Calculated properties

1. gaseous GeMe3(OCH2CF3), name: trimethyl(2,2,2-trifluoroethoxy)germane: G0W0@ωB97X-D3(BJ)//ωB97X-D3(BJ) binding energy of occupied level 1, counted from the highest, with levels of like energy grouped 10.2 eV, binding energy of occupied level 2, counted from the highest, with levels of like energy grouped 10.8 eV, binding energy of occupied level 3, counted from the highest, with levels of like energy grouped 11.6 eV, binding energy of occupied level 4, counted from the highest, with levels of like energy grouped 14.0 eV, binding energy of occupied level 5, counted from the highest, with levels of like energy grouped 14.1 eV, binding energy of occupied level 6, counted from the highest, with levels of like energy grouped 14.5 eV
2. gaseous RuO3F2, name: difluorotrioxoruthenium: G0W0@ωB97X-D3(BJ)//ωB97X-D3(BJ) (remark: not checked against measurements; spin-contaminated) binding energy of occupied level 1, counted from the highest, with levels of like energy grouped 13.1 eV, binding energy of occupied level 2, counted from the highest, with levels of like energy grouped 13.9 eV, binding energy of occupied level 3, counted from the highest, with levels of like energy grouped 13.9 eV, binding energy of occupied level 4, counted from the highest, with levels of like energy grouped 14.2 eV, binding energy of occupied level 5, counted from the highest, with levels of like energy grouped 14.2 eV, binding energy of occupied level 6, counted from the highest, with levels of like energy grouped 14.9 eV
3. gaseous GaF3, name: gallium trifluoride: G0W0@ωB97X-D3(BJ)//ωB97X-D3(BJ) binding energy of occupied level 1, counted from the highest, with levels of like energy grouped 15.3 eV
4. gaseous InCl2(OPh), name: dichloro(phenoxo)indium: G0W0@ωB97X-D3(BJ)//ωB97X-D3(BJ) binding energy of occupied level 1, counted from the highest, with levels of like energy grouped 8.6 eV
5. gaseous TeO(OH)2, name: dihydroxooxotellurium: G0W0@ωB97X-D3(BJ)//ωB97X-D3(BJ) binding energy of occupied level 1, counted from the highest, with levels of like energy grouped 10.6 eV
6. gaseous CoEt(CO)3, name: tricarbonyl(ethyl)cobalt: G0W0@ωB97X-D3(BJ)//ωB97X-D3(BJ) (remark: not checked against measurements) binding energy of occupied level 1, counted from the highest, with levels of like energy grouped 7.8 eV, binding energy of occupied level 2, counted from the highest, with levels of like energy grouped 8.0 eV, binding energy of occupied level 3, counted from the highest, with levels of like energy grouped 9.0 eV, binding energy of occupied level 4, counted from the highest, with levels of like energy grouped 9.3 eV, binding energy of occupied level 5, counted from the highest, with levels of like energy grouped 9.3 eV, binding energy of occupied level 6, counted from the highest, with levels of like energy grouped 12.9 eV
7. gaseous SnMe3(O2CH), name: (formato)trimethyltin: G0W0@ωB97X-D3(BJ)//ωB97X-D3(BJ) binding energy of occupied level 1, counted from the highest, with levels of like energy grouped 10.4 eV
8. gaseous CHFBr2, name: dibromofluoromethane: G0W0@ωB97X-D3(BJ)//ωB97X-D3(BJ) binding energy of occupied level 1, counted from the highest, with levels of like energy grouped 10.8 eV, binding energy of occupied level 2, counted from the highest, with levels of like energy grouped 11.3 eV, binding energy of occupied level 3, counted from the highest, with levels of like energy grouped 11.9 eV, binding energy of occupied level 4, counted from the highest, with levels of like energy grouped 13.5 eV, binding energy of occupied level 5, counted from the highest, with levels of like energy grouped 14.3 eV, binding energy of occupied level 6, counted from the highest, with levels of like energy grouped 17.4 eV
9. gaseous MoF2Cl2, name: dichlorodifluoromolybdenum: G0W0@ωB97X-D3(BJ)//ωB97X-D3(BJ) (remark: not checked against measurements) binding energy of occupied level 1, counted from the highest, with levels of like energy grouped 9.6 eV, binding energy of occupied level 2, counted from the highest, with levels of like energy grouped 12.1 eV, binding energy of occupied level 3, counted from the highest, with levels of like energy grouped 12.5 eV, binding energy of occupied level 4, counted from the highest, with levels of like energy grouped 12.6 eV, binding energy of occupied level 5, counted from the highest, with levels of like energy grouped 12.9 eV, binding energy of occupied level 6, counted from the highest, with levels of like energy grouped 13.0 eV
10. gaseous AuMe(CO), name: carbonyl(methyl)gold: G0W0@ωB97X-D3(BJ)//ωB97X-D3(BJ) (remark: not checked against measurements) binding energy of occupied level 1, counted from the highest, with levels of like energy grouped 9.5 eV, binding energy of occupied level 2, counted from the highest, with levels of like energy grouped 11.4 eV, binding energy of occupied level 3, counted from the highest, with levels of like energy grouped 11.4 eV, binding energy of occupied level 4, counted from the highest, with levels of like energy grouped 13.7 eV, binding energy of occupied level 5, counted from the highest, with levels of like energy grouped 17.5 eV, binding energy of occupied level 6, counted from the highest, with levels of like energy grouped 20.4 eV
11. gaseous Si(SiH3)F3, name: trifluoro(silyl)silane: G0W0@ωB97X-D3(BJ)//ωB97X-D3(BJ) binding energy of occupied level 1, counted from the highest, with levels of like energy grouped 12.0 eV, binding energy of occupied level 2, counted from the highest, with levels of like energy grouped 13.5 eV, binding energy of occupied level 3, counted from the highest, with levels of like energy grouped 15.6 eV, binding energy of occupied level 4, counted from the highest, with levels of like energy grouped 16.0 eV, binding energy of occupied level 5, counted from the highest, with levels of like energy grouped 16.7 eV, binding energy of occupied level 6, counted from the highest, with levels of like energy grouped 17.2 eV
12. gaseous ZnH, name: zinc monohydride: G0W0@ωB97X-D3(BJ)//ωB97X-D3(BJ) (remark: not checked against measurements) binding energy of occupied level 1, counted from the highest, with levels of like energy grouped 7.8 eV, binding energy of occupied level 2, counted from the highest, with levels of like energy grouped 11.2 eV, binding energy of occupied level 3, counted from the highest, with levels of like energy grouped 12.2 eV, binding energy of occupied level 4, counted from the highest, with levels of like energy grouped 17.3 eV
13. gaseous Ni(EtCp)H, name: (ethylcyclopentadienyl)hydridonickel: G0W0@ωB97X-D3(BJ)//ωB97X-D3(BJ) (remark: not checked against measurements) binding energy of occupied level 1, counted from the highest, with levels of like energy grouped 8.1 eV, binding energy of occupied level 2, counted from the highest, with levels of like energy grouped 8.5 eV, binding energy of occupied level 3, counted from the highest, with levels of like energy grouped 8.9 eV, binding energy of occupied level 4, counted from the highest, with levels of like energy grouped 9.3 eV, binding energy of occupied level 5, counted from the highest, with levels of like energy grouped 9.6 eV, binding energy of occupied level 6, counted from the highest, with levels of like energy grouped 9.8 eV
14. gaseous iPrNH2, name: isopropylamine: G0W0@ωB97X-D3(BJ)//ωB97X-D3(BJ) binding energy of occupied level 1, counted from the highest, with levels of like energy grouped 9.6 eV, binding energy of occupied level 2, counted from the highest, with levels of like energy grouped 12.2 eV, binding energy of occupied level 3, counted from the highest, with levels of like energy grouped 12.6 eV, binding energy of occupied level 4, counted from the highest, with levels of like energy grouped 13.0 eV, binding energy of occupied level 5, counted from the highest, with levels of like energy grouped 13.7 eV, binding energy of occupied level 6, counted from the highest, with levels of like energy grouped 15.3 eV
15. gaseous WOCl4(PMe3), name: tetrachlorooxo(trimethylphosphine)tungsten: G0W0@ωB97X-D3(BJ)//ωB97X-D3(BJ) (remark: not checked against measurements) binding energy of occupied level 1, counted from the highest, with levels of like energy grouped 9.9 eV, binding energy of occupied level 2, counted from the highest, with levels of like energy grouped 10.1 eV, binding energy of occupied level 3, counted from the highest, with levels of like energy grouped 10.6 eV, binding energy of occupied level 4, counted from the highest, with levels of like energy grouped 11.0 eV, binding energy of occupied level 5, counted from the highest, with levels of like energy grouped 11.1 eV, binding energy of occupied level 6, counted from the highest, with levels of like energy grouped 11.3 eV
16. gaseous Si(CF3)Cl3, name: trichloro(trifluoromethyl)silane: G0W0@ωB97X-D3(BJ)//ωB97X-D3(BJ) binding energy of occupied level 1, counted from the highest, with levels of like energy grouped 12.4 eV, binding energy of occupied level 2, counted from the highest, with levels of like energy grouped 12.5 eV, binding energy of occupied level 3, counted from the highest, with levels of like energy grouped 12.9 eV, binding energy of occupied level 4, counted from the highest, with levels of like energy grouped 13.5 eV, binding energy of occupied level 5, counted from the highest, with levels of like energy grouped 14.5 eV, binding energy of occupied level 6, counted from the highest, with levels of like energy grouped 15.4 eV
17. gaseous Hf(NEtMe), name: (ethylmethylamido)hafnium: G0W0@ωB97X-D3(BJ)//ωB97X-D3(BJ) (remark: not checked against measurements) binding energy of occupied level 1, counted from the highest, with levels of like energy grouped 5.7 eV, binding energy of occupied level 2, counted from the highest, with levels of like energy grouped 6.2 eV, binding energy of occupied level 3, counted from the highest, with levels of like energy grouped 6.8 eV, binding energy of occupied level 4, counted from the highest, with levels of like energy grouped 8.8 eV, binding energy of occupied level 5, counted from the highest, with levels of like energy grouped 11.3 eV, binding energy of occupied level 6, counted from the highest, with levels of like energy grouped 12.7 eV
18. gaseous pyrrolidine: G0W0@ωB97X-D3(BJ)//ωB97X-D3(BJ) binding energy of occupied level 1, counted from the highest, with levels of like energy grouped 9.1 eV, binding energy of occupied level 2, counted from the highest, with levels of like energy grouped 11.8 eV, binding energy of occupied level 3, counted from the highest, with levels of like energy grouped 12.3 eV, binding energy of occupied level 4, counted from the highest, with levels of like energy grouped 12.7 eV, binding energy of occupied level 5, counted from the highest, with levels of like energy grouped 13.1 eV, binding energy of occupied level 6, counted from the highest, with levels of like energy grouped 14.9 eV
19. gaseous BMe2(OtBu), name: (tert-butoxy)dimethylborane: G0W0@ωB97X-D3(BJ)//ωB97X-D3(BJ) binding energy of occupied level 1, counted from the highest, with levels of like energy grouped 10.2 eV, binding energy of occupied level 2, counted from the highest, with levels of like energy grouped 11.0 eV, binding energy of occupied level 3, counted from the highest, with levels of like energy grouped 11.5 eV, binding energy of occupied level 4, counted from the highest, with levels of like energy grouped 12.9 eV, binding energy of occupied level 5, counted from the highest, with levels of like energy grouped 13.4 eV, binding energy of occupied level 6, counted from the highest, with levels of like energy grouped 13.9 eV
20. gaseous BCl2(NEt2), name: dichloro(diethylamino)borane: G0W0@ωB97X-D3(BJ)//ωB97X-D3(BJ) binding energy of occupied level 1, counted from the highest, with levels of like energy grouped 9.7 eV, binding energy of occupied level 2, counted from the highest, with levels of like energy grouped 11.2 eV, binding energy of occupied level 3, counted from the highest, with levels of like energy grouped 11.7 eV, binding energy of occupied level 4, counted from the highest, with levels of like energy grouped 12.0 eV, binding energy of occupied level 5, counted from the highest, with levels of like energy grouped 12.8 eV, binding energy of occupied level 6, counted from the highest, with levels of like energy grouped 13.0 eV
21. gaseous SiCl3(NiPr2), name: trichloro(diisopropylamino)silane: G0W0@ωB97X-D3(BJ)//ωB97X-D3(BJ) binding energy of occupied level 1, counted from the highest, with levels of like energy grouped 9.1 eV, binding energy of occupied level 2, counted from the highest, with levels of like energy grouped 11.5 eV, binding energy of occupied level 3, counted from the highest, with levels of like energy grouped 11.5 eV, binding energy of occupied level 4, counted from the highest, with levels of like energy grouped 11.8 eV, binding energy of occupied level 5, counted from the highest, with levels of like energy grouped 11.9 eV, binding energy of occupied level 6, counted from the highest, with levels of like energy grouped 12.1 eV
22. gaseous Al(iBu)2, name: diisobutylaluminium: G0W0@ωB97X-D3(BJ)//ωB97X-D3(BJ) (remark: not checked against measurements) binding energy of occupied level 1, counted from the highest, with levels of like energy grouped 7.0 eV, binding energy of occupied level 2, counted from the highest, with levels of like energy grouped 9.0 eV, binding energy of occupied level 3, counted from the highest, with levels of like energy grouped 9.4 eV, binding energy of occupied level 4, counted from the highest, with levels of like energy grouped 11.2 eV, binding energy of occupied level 5, counted from the highest, with levels of like energy grouped 11.6 eV, binding energy of occupied level 6, counted from the highest, with levels of like energy grouped 11.7 eV
23. gaseous V(NtBu)Br3, name: tribromo(tert-butylimido)vanadium: G0W0@ωB97X-D3(BJ)//ωB97X-D3(BJ) (remark: not checked against measurements) binding energy of occupied level 1, counted from the highest, with levels of like energy grouped 9.9 eV, binding energy of occupied level 2, counted from the highest, with levels of like energy grouped 10.1 eV, binding energy of occupied level 3, counted from the highest, with levels of like energy grouped 11.1 eV, binding energy of occupied level 4, counted from the highest, with levels of like energy grouped 11.2 eV, binding energy of occupied level 5, counted from the highest, with levels of like energy grouped 11.7 eV, binding energy of occupied level 6, counted from the highest, with levels of like energy grouped 12.0 eV
24. gaseous B2H6, name: diborane: G0W0@ωB97X-D3(BJ)//ωB97X-D3(BJ) binding energy of occupied level 1, counted from the highest, with levels of like energy grouped 12.4 eV, binding energy of occupied level 2, counted from the highest, with levels of like energy grouped 13.6 eV, binding energy of occupied level 3, counted from the highest, with levels of like energy grouped 14.1 eV, binding energy of occupied level 4, counted from the highest, with levels of like energy grouped 14.9 eV, binding energy of occupied level 5, counted from the highest, with levels of like energy grouped 16.3 eV
25. gaseous Rh(acac)(C2H4), name: (acetylacetonato)(ethylene)rhodium: G0W0@ωB97X-D3(BJ)//ωB97X-D3(BJ) (remark: not checked against measurements) binding energy of occupied level 1, counted from the highest, with levels of like energy grouped 7.2 eV, binding energy of occupied level 2, counted from the highest, with levels of like energy grouped 7.6 eV, binding energy of occupied level 3, counted from the highest, with levels of like energy grouped 8.3 eV, binding energy of occupied level 4, counted from the highest, with levels of like energy grouped 8.3 eV, binding energy of occupied level 5, counted from the highest, with levels of like energy grouped 9.0 eV, binding energy of occupied level 6, counted from the highest, with levels of like energy grouped 9.9 eV
26. gaseous WOCl3, name: trichlorooxotungsten: G0W0@ωB97X-D3(BJ)//ωB97X-D3(BJ) (remark: not checked against measurements) binding energy of occupied level 1, counted from the highest, with levels of like energy grouped 8.4 eV, binding energy of occupied level 2, counted from the highest, with levels of like energy grouped 11.8 eV, binding energy of occupied level 3, counted from the highest, with levels of like energy grouped 12.2 eV, binding energy of occupied level 4, counted from the highest, with levels of like energy grouped 12.2 eV, binding energy of occupied level 5, counted from the highest, with levels of like energy grouped 12.4 eV, binding energy of occupied level 6, counted from the highest, with levels of like energy grouped 13.0 eV
27. gaseous Si(NSi2H6), name: (disilylamido)silicon: G0W0@ωB97X-D3(BJ)//ωB97X-D3(BJ) (remark: not checked against measurements) binding energy of occupied level 1, counted from the highest, with levels of like energy grouped 7.0 eV, binding energy of occupied level 2, counted from the highest, with levels of like energy grouped 10.4 eV, binding energy of occupied level 3, counted from the highest, with levels of like energy grouped 10.8 eV, binding energy of occupied level 4, counted from the highest, with levels of like energy grouped 11.1 eV, binding energy of occupied level 5, counted from the highest, with levels of like energy grouped 12.4 eV, binding energy of occupied level 6, counted from the highest, with levels of like energy grouped 12.9 eV
28. gaseous GaMeF2, name: difluoro(methyl)gallium: G0W0@ωB97X-D3(BJ)//ωB97X-D3(BJ) binding energy of occupied level 1, counted from the highest, with levels of like energy grouped 12.4 eV
29. gaseous TeCl2, name: tellurium dichloride: G0W0@ωB97X-D3(BJ)//ωB97X-D3(BJ) binding energy of occupied level 1, counted from the highest, with levels of like energy grouped 8.7 eV
30. gaseous SiPhCl3, name: trichloro(phenyl)silane: G0W0@ωB97X-D3(BJ)//ωB97X-D3(BJ) binding energy of occupied level 1, counted from the highest, with levels of like energy grouped 9.7 eV, binding energy of occupied level 2, counted from the highest, with levels of like energy grouped 11.5 eV, binding energy of occupied level 3, counted from the highest, with levels of like energy grouped 11.7 eV, binding energy of occupied level 4, counted from the highest, with levels of like energy grouped 12.0 eV, binding energy of occupied level 5, counted from the highest, with levels of like energy grouped 12.7 eV, binding energy of occupied level 6, counted from the highest, with levels of like energy grouped 12.7 eV
31. gaseous SnF2, name: tin difluoride: G0W0@ωB97X-D3(BJ)//ωB97X-D3(BJ) binding energy of occupied level 1, counted from the highest, with levels of like energy grouped 11.3 eV
32. gaseous Zr(NEtMe)3, name: tris(ethylmethylamido)zirconium: G0W0@ωB97X-D3(BJ)//ωB97X-D3(BJ) (remark: not checked against measurements) binding energy of occupied level 1, counted from the highest, with levels of like energy grouped 5.3 eV, binding energy of occupied level 2, counted from the highest, with levels of like energy grouped 7.8 eV, binding energy of occupied level 3, counted from the highest, with levels of like energy grouped 8.2 eV, binding energy of occupied level 4, counted from the highest, with levels of like energy grouped 10.7 eV, binding energy of occupied level 5, counted from the highest, with levels of like energy grouped 12.4 eV, binding energy of occupied level 6, counted from the highest, with levels of like energy grouped 12.4 eV